Calculations on the gas-phase reaction AsH2(NEtMe) → AsH2 + NEtMe with PBE0-D3(BJ) yield a As-N distance to the leaving ligand in the reactant of 1.846 Å, a total Wiberg-Mayer bond order to the leaving ligand of 0.93, a relaxed force constant of the bond that breaks of 293 N/m, a Bader charge on the leaving ligand in the reactant of -0.46 e and an electronic dissociation energy to unrelaxed fragments of 239 kJ/mol.
With PBE0-D3(BJ), we obtain for the gas-phase reaction AsH2(NMe2) → AsH2 + NMe2 a As-N distance to the leaving ligand in the reactant of 1.851 Å, a total Wiberg-Mayer bond order to the leaving ligand of 0.93, a relaxed force constant of the bond that breaks of 291 N/m, a Bader charge on the leaving ligand in the reactant of -0.46 e and an electronic dissociation energy to unrelaxed fragments of 233 kJ/mol.